First-principles data

The (110) surface of Au4Ag (space group C2/m) (6.9 Å film) was studied in rMS-RPBEl, where its DOS within ~0.2 eV of EF equals 0.284 states/eV per atom. The (100) surface of LaScTiIr2 (space group I-4m2) (8.5 Å film) was studied in vdW-DF, where its DOS within ~0.2 eV of EF equals 0.956 states/eV per atom. The (010) surface of Ca2AlSi (space group Amm2) (11.1 Å film) was studied in hybrid DFT (HSE06), where its DOS within ~0.2 eV of EF equals 0.295 states/eV per atom. Within DFT (r2SCAN), the (110) surface of Nb5Pd4As4 (space group No. 87) (22.2 Å thick film) is found to have a DOS within ~0.2 eV of EF of 0.437 states/eV per atom. Within BLYP, Co3Cu4 (space group No. 44) is found to have a DOS within ~0.2 eV of EF of 0.915 states/eV per atom, a spin polarization near the Fermi level of -63.38 % and a largest on-site spin moment of 1.581 μB. Within r²SCAN+rVV10, the (100) surface of TiCoGeSi (space group No. 31) (3.8 Å thick film) is found to have a DOS within ~0.2 eV of EF of 1.050 states/eV per atom. Within r²SCAN+SOC, the (110) surface of Nb3Au (space group No. 123) (9.5 Å thick film) (remark: doubtful) is found to have a DOS within ~0.2 eV of EF of 0.945 states/eV per atom. Within TASK, the (10-10) surface of polonium (space group No. 166) (9.6 Å thick film) is found to have a DOS within ~0.2 eV of EF of 0.705 states/eV per atom. The (11-20) surface of W2RuIr4Cu (space group No. 156) (4.1 Å thick film) was studied in r²SCAN+SOC, where its DOS within ~0.2 eV of EF equals 1.140 states/eV per atom. Within hybrid DFT (HSE06), the (10-10) surface of Y2RhGa3 (space group No. 194) (14.2 Å thick film) is found to have a DOS within ~0.2 eV of EF of 0.350 states/eV per atom. Zr5Ru (space group No. 123) was studied in DFT (r2SCAN), where its DOS within ~0.2 eV of EF equals 0.975 states/eV per atom. ZrCoGa2 (space group No. 63) was studied in GAM, where its DOS within ~0.2 eV of EF equals 0.530 states/eV per atom. The (110) surface of NbPdSi (space group No. 62) (8.1 Å thick film) was studied in hybrid DFT (HSE06), where its DOS within ~0.2 eV of EF equals 0.477 states/eV per atom. The (10-10) surface of Y3AsS2 (space group P-3m1) (3.4 Å film) was studied in DFT (LDA) (remark: doubtful), where its DOS within ~0.2 eV of EF equals 0.231 states/eV per atom. Within v2-sregTM, Ca2YAu3 (space group No. 65) is found to have a DOS within ~0.2 eV of EF of 0.615 states/eV per atom. The (100) surface of Ti2Ni (space group I4/mmm) (13.4 Å film) was studied in DFT (r2SCAN), where its DOS within ~0.2 eV of EF equals 0.876 states/eV per atom. Within mBEEF, VW (space group No. 74) is found to have a DOS within ~0.2 eV of EF of 0.806 states/eV per atom and a Fermi-surface average of vF of 4.773 10⁵ m/s. Within r²SCAN+SOC, Y5Bi4Se (space group No. 87) is found to have a DOS within ~0.2 eV of EF of 0.247 states/eV per atom. Within MS1, the (110) surface of Heusler NbNi2Ga (4.2 Å thick film) is found to have a DOS within ~0.2 eV of EF of 0.734 states/eV per atom. Within r²SCAN+SOC, BaPt3As (space group No. 63) is found to have a DOS within ~0.2 eV of EF of 0.470 states/eV per atom. Within TM, the (11-20) surface of Be2Hf (space group P6/mmm) (7.5 Å film) is found to have a DOS within ~0.2 eV of EF of 0.969 states/eV per atom. Within DFT-PBEsol, PdAu2In6 (space group Immm) is found to have a DOS within ~0.2 eV of EF of 0.320 states/eV per atom, a G_VRH of 29.29 GPa, an aggregate Young's modulus Y (VRH) of 78.12 GPa, an isotropic Poisson ratio (VRH) of 0.333, a longitudinal sound velocity vl (polycrystalline) of 3.475 km/s and an aggregate shear-wave velocity VS of 1.737 km/s. The (010) surface of HfZr3Nb (space group No. 2) (14.0 Å thick film) was studied in v2-sregTM, where its DOS within ~0.2 eV of EF equals 1.330 states/eV per atom. The (0001) surface of rhodium (space group No. 166) (6.5 Å thick film) was studied in DFT-PBEsol, where its DOS within ~0.2 eV of EF equals 1.626 states/eV per atom.